Computed values

KCoMoCl6 (potassium cobalt molybdenum chloride) (C2, #5) by r²SCAN+U+rVV10 => m_e* (DOS) 21 m_e, conduction-band effective DOS at room temperature 2.5e+21 cm^-3, ΔE to next CB (same spin) 0.66 eV, separation between the spin-up and spin-down conduction band minima 1.16 eV, hole effective mass 3.5 m_e, hole density-of-states effective mass 2.1 m_e
Y8Cu7MgO20 (P1) by r2SCAN => m_e* (DOS) 6.9 m_e, conduction-band effective DOS at room temperature 4.6e+20 cm^-3, ΔE to next CB (same spin) 0.30 eV, separation between the spin-up and spin-down conduction band minima 0.32 eV, hole effective mass 13 m_e, hole density-of-states effective mass 7.2 m_e
YCu4Au3O12 (yttrium copper gold oxide) (Im-3, #204) by r2SCAN => m_e* (DOS) 6.5 m_e, conduction-band effective DOS at room temperature 4.2e+20 cm^-3, ΔE to next CB (same spin) 0.00 eV, hole effective mass 1.1 m_e, hole density-of-states effective mass 2.2 m_e, valence band effective density of states N_v at room temperature 8e+19 cm^-3
HfMoO4 (C2/m) by r²SCAN+U => m_e* (DOS) 6.6 m_e, conduction-band effective DOS at room temperature 4.2e+20 cm^-3, ΔE to next CB (same spin) 0.99 eV, hole effective mass 2.8 m_e, hole density-of-states effective mass 5.2 m_e, valence band effective density of states N_v at room temperature 3e+20 cm^-3
Ba3SrTe4 (barium strontium telluride) (Cmmm, #65) by r²SCAN+rVV10 => m_e* (DOS) 0.83 m_e, conduction-band effective DOS at room temperature 1.9e+19 cm^-3, energy separation between the two lowest conduction bands 0.01 eV, hole effective mass 0.65 m_e, hole density-of-states effective mass 1.5 m_e, valence band effective density of states N_v at room temperature 4.4e+19 cm^-3
Ca3Sm2UP6 (calcium samarium uranium phosphide) (C2/m, #12) by r2SCAN => m_e* (DOS) 8.4 m_e, conduction-band effective DOS at room temperature 6.1e+20 cm^-3, energy separation between the two lowest conduction bands 0.13 eV, hole effective mass 1.1 m_e, hole density-of-states effective mass 2.3 m_e, valence band effective density of states N_v at room temperature 8.9e+19 cm^-3
C10H22Cl2CuN2O8S2 (P-1, #2) by r²SCAN+rVV10 => m_e* (DOS) 6.8 m_e, conduction-band effective DOS at room temperature 4.5e+20 cm^-3, ΔE to next CB (same spin) 2.82 eV, separation between the spin-up and spin-down conduction band minima 2.83 eV, hole effective mass 7.4 m_e, hole density-of-states effective mass 3.7 m_e
Ag3Zr2F14 (silver zirconium fluoride) (P-1, #2) by r2SCAN => m_e* (DOS) 6.9 m_e, conduction-band effective DOS at room temperature 4.6e+20 cm^-3, ΔE to next CB (same spin) 0.05 eV, hole effective mass 3.3 m_e, hole density-of-states effective mass 6.1 m_e, valence band effective density of states N_v at room temperature 3.8e+20 cm^-3
RbKCoBr4 (P21/m) by r²SCAN+U+rVV10 => m_e* (DOS) 13 m_e, conduction-band effective DOS at room temperature 1.1e+21 cm^-3, ΔE to next CB (same spin) 0.00 eV, hole effective mass 6.6 m_e, hole density-of-states effective mass 5.9 m_e, valence band effective density of states N_v at room temperature 3.6e+20 cm^-3
Rb2FeCrF6 (rubidium iron chromium fluoride) (I4/mmm, #139) by r²SCAN+U => m_e* (DOS) 3.9 m_e, conduction-band effective DOS at room temperature 1.9e+20 cm^-3, ΔE to next CB (same spin) 0.48 eV, hole effective mass 5.4 m_e, hole density-of-states effective mass 6.5 m_e, valence band effective density of states N_v at room temperature 4.1e+20 cm^-3
gadolinium tantalate (GdTaO4) (Cmc21, #36) by r2SCAN => m_e* (DOS) 4.2 m_e, conduction-band effective DOS at room temperature 2.2e+20 cm^-3, ΔE to next CB (same spin) 0.05 eV, hole effective mass 2.9 m_e, hole density-of-states effective mass 7.7 m_e, valence band effective density of states N_v at room temperature 5.3e+20 cm^-3
C8H24Cu5N34 (P-1, #2) by r²SCAN+rVV10 => m_e* (DOS) 11 m_e, conduction-band effective DOS at room temperature 9.2e+20 cm^-3, ΔE to next CB (same spin) 0.07 eV, hole density-of-states effective mass 11 m_e, valence band effective density of states N_v at room temperature 8.6e+20 cm^-3, valence-band separation E_v1 − E_v2 within the VBM spin channel 0.13 eV
DyPmO2Se (P21/m, #11) by r2SCAN => m_e* (DOS) 1.2 m_e, conduction-band effective DOS at room temperature 3.1e+19 cm^-3, energy separation between the two lowest conduction bands 0.00 eV, hole effective mass 0.88 m_e, hole density-of-states effective mass 2.2 m_e, valence band effective density of states N_v at room temperature 8.2e+19 cm^-3
Cs3KOs2O8 (cesium potassium osmium oxide) (P-3m1, #164) by r2SCAN => m_e* (DOS) 5.3 m_e, conduction-band effective DOS at room temperature 3e+20 cm^-3, ΔE to next CB (same spin) 0.01 eV, hole effective mass 21 m_e, hole density-of-states effective mass 17 m_e, valence band effective density of states N_v at room temperature 1.7e+21 cm^-3
Rb5GdCr4O16 (P2/m) by r2SCAN => m_e* (DOS) 4.7 m_e, conduction-band effective DOS at room temperature 2.5e+20 cm^-3, ΔE to next CB (same spin) 0.00 eV, separation between the spin-up and spin-down conduction band minima 0.03 eV, hole effective mass 14 m_e, hole density-of-states effective mass 9.0 m_e
half-Heusler BiPtCe by r²SCAN+rVV10 => m_e* (DOS) 0.17 m_e, conduction-band effective DOS at room temperature 1.8e+18 cm^-3, ΔE to next CB (same spin) 0.28 eV, hole effective mass 4.6 m_e, hole density-of-states effective mass 6.4 m_e, valence band effective density of states N_v at room temperature 4.1e+20 cm^-3
SnRuTe (tin ruthenium telluride) (P21/c, #14) by r2SCAN => m_e* (DOS) 1.4 m_e, conduction-band effective DOS at room temperature 4.3e+19 cm^-3, energy separation between the two lowest conduction bands 0.44 eV, hole effective mass 0.70 m_e, hole density-of-states effective mass 1.7 m_e, valence band effective density of states N_v at room temperature 5.4e+19 cm^-3
Rb3GeF7 (P4/mbm, #127) by r2SCAN => m_e* (DOS) 0.60 m_e, conduction-band effective DOS at room temperature 1.2e+19 cm^-3, energy separation between the two lowest conduction bands 1.26 eV, hole effective mass 5.3 m_e, hole density-of-states effective mass 21 m_e, valence band effective density of states N_v at room temperature 2.5e+21 cm^-3
Cs2RbLaBr6 (cesium rubidium lanthanum bromide) (P21/c, #14) by r²SCAN+rVV10 => m_e* (DOS) 34 m_e, conduction-band effective DOS at room temperature 4.9e+21 cm^-3, energy separation between the two lowest conduction bands 0.00 eV, hole effective mass 17 m_e, hole density-of-states effective mass 15 m_e, valence band effective density of states N_v at room temperature 1.5e+21 cm^-3
lead telluride (PbTe) (I4/mmm, #139) by r²SCAN+rVV10 => m_e* (DOS) 2.0 m_e, conduction-band effective DOS at room temperature 7.2e+19 cm^-3, energy separation between the two lowest conduction bands 1.30 eV, hole effective mass 0.39 m_e, hole density-of-states effective mass 0.64 m_e, valence band effective density of states N_v at room temperature 1.3e+19 cm^-3; vs observed: PbTe (Fm-3m): hole mass = 0.2 m_e (overall value)
Bi2CuScSe5 (bismuth copper scandium selenide) (Cmc21, #36) by r²SCAN+rVV10 => m_e* (DOS) 0.27 m_e, conduction-band effective DOS at room temperature 3.4e+18 cm^-3, energy separation between the two lowest conduction bands 0.43 eV, hole effective mass 0.96 m_e, hole density-of-states effective mass 1.6 m_e, valence band effective density of states N_v at room temperature 4.9e+19 cm^-3
Ba2O2H2IBr (P3m1, #156) by r2SCAN => m_e* (DOS) 0.41 m_e, conduction-band effective DOS at room temperature 6.6e+18 cm^-3, energy separation between the two lowest conduction bands 0.62 eV, hole effective mass 2.1 m_e, hole density-of-states effective mass 4.8 m_e, valence band effective density of states N_v at room temperature 2.6e+20 cm^-3
BaSr2CoO5 (barium strontium cobalt oxide) (I4/mcm, #140) by r²SCAN+U => m_e* (DOS) 8.6 m_e, conduction-band effective DOS at room temperature 6.4e+20 cm^-3, ΔE to next CB (same spin) 0.00 eV, hole effective mass 1.4 m_e, hole density-of-states effective mass 5.0 m_e, valence band effective density of states N_v at room temperature 2.8e+20 cm^-3
Rb2TlNpF8 (rubidium thallium neptunium fluoride) (I-4m2, #119) by r2SCAN => m_e* (DOS) 12 m_e, conduction-band effective DOS at room temperature 1e+21 cm^-3, ΔE to next CB (same spin) 0.35 eV, separation between the spin-up and spin-down conduction band minima 1.36 eV, hole effective mass 10 m_e, hole density-of-states effective mass 7.1 m_e
NaPH2 (C2/c) by r2SCAN => m_e* (DOS) 0.85 m_e, conduction-band effective DOS at room temperature 2e+19 cm^-3, energy separation between the two lowest conduction bands 0.27 eV, hole effective mass 1.0 m_e, hole density-of-states effective mass 2.1 m_e, valence band effective density of states N_v at room temperature 7.4e+19 cm^-3
Ba2LaNbO6 (barium lanthanum niobium oxide) (C2/m, #12) by r2SCAN => m_e* (DOS) 1.3 m_e, conduction-band effective DOS at room temperature 3.8e+19 cm^-3, energy separation between the two lowest conduction bands 0.43 eV, hole effective mass 2.8 m_e, hole density-of-states effective mass 8.9 m_e, valence band effective density of states N_v at room temperature 6.7e+20 cm^-3
BaZn2As2O8 (P21/c, #14) by r2SCAN => m_e* (DOS) 0.45 m_e, conduction-band effective DOS at room temperature 7.5e+18 cm^-3, energy separation between the two lowest conduction bands 1.44 eV, hole effective mass 31 m_e, hole density-of-states effective mass 13 m_e, valence band effective density of states N_v at room temperature 1.2e+21 cm^-3
RbK3O2 (rubidium potassium oxide) (P-4m2, #115) by r2SCAN => m_e* (DOS) 0.40 m_e, conduction-band effective DOS at room temperature 6.4e+18 cm^-3, energy separation between the two lowest conduction bands 1.13 eV, hole effective mass 4.9 m_e, hole density-of-states effective mass 5.1 m_e, valence band effective density of states N_v at room temperature 2.9e+20 cm^-3
K3LiPb3O8 (potassium lithium lead oxide) (R-3m, #166) by r2SCAN => m_e* (DOS) 0.40 m_e, conduction-band effective DOS at room temperature 6.4e+18 cm^-3, energy separation between the two lowest conduction bands 1.91 eV, hole effective mass 11 m_e, hole density-of-states effective mass 20 m_e, valence band effective density of states N_v at room temperature 2.3e+21 cm^-3
KTmTe2 (potassium thulium telluride) (R-3m, #166) by r²SCAN+rVV10 => m_e* (DOS) 1.4 m_e, conduction-band effective DOS at room temperature 4e+19 cm^-3, energy separation between the two lowest conduction bands 1.83 eV, hole effective mass 0.50 m_e, hole density-of-states effective mass 1.0 m_e, valence band effective density of states N_v at room temperature 2.5e+19 cm^-3
Sr3Ca2Bi4 (P21/c) by r²SCAN+rVV10 => m_e* (DOS) 2.6 m_e, conduction-band effective DOS at room temperature 1.1e+20 cm^-3, energy separation between the two lowest conduction bands 0.00 eV, hole effective mass 0.59 m_e, hole density-of-states effective mass 1.0 m_e, valence band effective density of states N_v at room temperature 2.5e+19 cm^-3
KCeMgBr6 (potassium cerium magnesium bromide) (P-31c, #163) by r²SCAN+U => m_e* (DOS) 32 m_e, conduction-band effective DOS at room temperature 4.6e+21 cm^-3, ΔE to next CB (same spin) 0.00 eV, separation between the spin-up and spin-down conduction band minima 0.84 eV, hole density-of-states effective mass 24 m_e, valence band effective density of states N_v at room temperature 2.9e+21 cm^-3